DFT results

We ran DD-RSH-CAM on O vacancy in double perovskite Ba2MgWO6 [Fm-3m] (remark: further charges may be stable) and found that its (+/0) charge transition level below the CBM is 1.17 eV.